Formula; Space group; System; experiment; Theory; Result
BaAg3Al5(100) surface; Cmcm; -; -; DFT-PBEsol; work function Φ 3.99 eV
WRh3; P63/mmc; (20-21) surface; -; DFT-r2SCAN; work function Φ 4.94 eV
NaZr3Te6; P-3m1; -; -; the Boltzmann equation for a metal (r²SCAN, scaled by Ziman's formula, with PBEsol's spin-orbit correction); electrical resistivity due to phonon scattering at 77 K in the Ziman approximation, using r2SCAN with any correction for spin-orbit interaction 37.13 micro-ohm cm
chalcopyrite AgGaSe2; -; -; band gap = 1.83 eV (direct), band gap = 1.8 eV (chalcopyrite, 298 K, direct); QSGW with the vertex; "vertex-corrected QSGW band gap 1.76 eV; E_g^dir (QSGW + vertex) 1.76 eV"
AgHg2BSe4; Pmn21; -; -; r²SCANh; theoretical electronic band gap 0.97 eV
NdCoGa5; P4/mmm; -; -; DFT-r2SCAN; "λ_ep⟨(ħω)²⟩ in r²SCAN, including any correction for spin–orbit coupling 88 meV²; α²F-weighted log-average phonon energy from r2SCAN, including any correction for SOC 13.1 meV"
LiAsF6·H2O; Imma; -; -; BSE on r²SCAN; "F K-edge linear dichroism 2.96 Mb; E_CBM − E_peak for the first F K-edge XANES peak (BSE) 4.6 eV"
BaSrCoN2; C2/m; -; -; DFT-r2SCAN; "shear elastic modulus 19 GPa; Young's modulus of elasticity 52 GPa"
Zn2W3O8; P63mc; -; -; r²SCAN+U; "mass per unit volume 9.31 g/cc; energy above the convex hull of competing phases 47 meV atom⁻¹"
ThPt3B; P4mm; -; -; DFT-r2SCAN; K_0 202 GPa
Ge5Te6; R-3; -; -; DFT-HSE06; theoretical electronic band gap 0.50 eV
Mg8ZnN6; P63/mcm; -; -; derived from AMSET without the carriers' screening of phonons (r²SCAN's bands fitted to HSE06's, with spin-orbit coupling), and from the phonons' Boltzmann equation (r²SCAN); ZT_max (n-type, T = 600 K, κ_ph scaled from 300 K) 0.0412